DFT results

| Formula | Space group | System | Theory | Remark | Result |
|---|---|---|---|---|---|
| 4H-carborundum | - | C_i, net magnetization 1 μB (q = +1), 2 μB (q = 0) | HISS | the spin is unsure | mass-weighted displacement ΔQ between charge states +1 and 0 0.82 amu^½ Å; largest shift in atomic position between the relaxed +1 and 0 charge states 0.07 Å |
| monoclinic hafnium dioxide | No. 14 | Be_Hf, total magnetization (μB): 0 for q = 0, 1 for q = -1, metastable minimum for q = -1 | HISS | it has rearranged away from the named sites; the same atoms are lower as another defect; one charge is never the lowest (negative U) | mass-weighted displacement ΔQ between charge states 0 and -1 6.12 amu^½ Å; largest shift in atomic position between the relaxed 0 and -1 charge states 0.88 Å |
| β-Si3N4 | P63/m | Pd on Si's site, net spin 1 μB at charge +1 and 2 μB at charge 0 | HISS | the spin is unsure | mass-weighted displacement ΔQ between charge states +1 and 0 1.48 amu^½ Å; largest shift in atomic position between the relaxed +1 and 0 charge states 0.15 Å |
| α-quartz silicon dioxide | - | Mg_Si-Sn_Si pair, total magnetization (μB): 1 for q = -1, 0 for q = -2, metastable minimum for q = -2 | DD-r2SCAN | - | mass-weighted displacement ΔQ between charge states -1 and -2 9.61 amu^½ Å; largest shift in atomic position between the relaxed -1 and -2 charge states 0.61 Å |
| corundum (aluminium oxide) | - | Pd_Al, net magnetization 1 μB (q = -2), 0 μB (q = -3) | HISS | - | mass-weighted displacement ΔQ between charge states -2 and -3 5.81 amu^½ Å; largest shift in atomic position between the relaxed -2 and -3 charge states 0.53 Å |
| diamond cubic elemental silicon | No. 227 | Mn_Si, net magnetization 2 μB (q = +1), 3 μB (q = 0) | DD-r2SCAN | may be a broken-symmetry spin state | mass-weighted displacement ΔQ between charge states +1 and 0 1.53 amu^½ Å; largest shift in atomic position between the relaxed +1 and 0 charge states 0.09 Å |
| wurtzite GaN | P63mc | vacancy of Ga, net spin 3 μB at charge 0 and 2 μB at charge -1 | HISS | the spin is unsure | mass-weighted displacement ΔQ between charge states 0 and -1 1.81 amu^½ Å; largest shift in atomic position between the relaxed 0 and -1 charge states 0.12 Å |
| α-germanium | - | Zn_i, net magnetization 0 μB (q = +2), 1 μB (q = +1) | HSE06 | - | mass-weighted displacement ΔQ between charge states +2 and +1 0.56 amu^½ Å; largest shift in atomic position between the relaxed +2 and +1 charge states 0.01 Å |
| w-aluminium nitride | - | Be_Al-V_Al pair, net magnetization 1 μB (q = -1), 0 μB (q = -2) | HISS | the spin is unsure; may be a broken-symmetry spin state; the pair isn't bound at some charges | mass-weighted displacement ΔQ between charge states -1 and -2 1.11 amu^½ Å; largest shift in atomic position between the relaxed -1 and -2 charge states 0.10 Å |